{"compound": "Hf3Au6Zn2Ga", "space_group": "Immm, no. 71", "method": "HSEsol", "density of states within about 0.4 eV of the Fermi level [states/eV per atom]": 0.252}
{"compound": "NbV2Mn3Al6", "space_group": "Imm2, no. 44", "method": "LAK", "remark": "doubtful", "hole mass (harmonic mean over directions) [m_e]": 0.521}
{"compound": "Cu2CdTiS4", "space_group": "I-42m, no. 121", "method": "PBEsol+DMFT", "largest lasting moment of a d shell in the paramagnet [μB]": 0.000, "largest instantaneous moment of a d shell [μB]": 1.476}
{"compound": "Pb2TeBr2", "space_group": "R-3m, no. 166", "method": "vdW-DF3-opt2", "calculated smallest direct gap [eV]": 1.626}
{"compound": "BiSb3Se2Te4", "space_group": "Pm, no. 6", "method": "HSE06+D3(BJ)", "formation energy [eV per atom]": -0.23}
{"compound": "Cu2Al2SeSTe2", "space_group": "C2, no. 5", "system": "uniaxial strain ε = -1.5% along [010]", "method": "optB88-vdW", "calculated smallest direct gap [eV]": 0.729}
{"compound": "BaB2PbO6", "space_group": "R-3, no. 148", "method": "MACE-MPA-0 (machine-learned potential)", "remark": "without LO-TO splitting", "highest zone-center phonon frequency [cm⁻¹]": 1119}
{"compound": "KCu3SSe", "space_group": "P3m1, no. 156", "method": "HSE06", "elastic Debye temperature [K]": 170.2}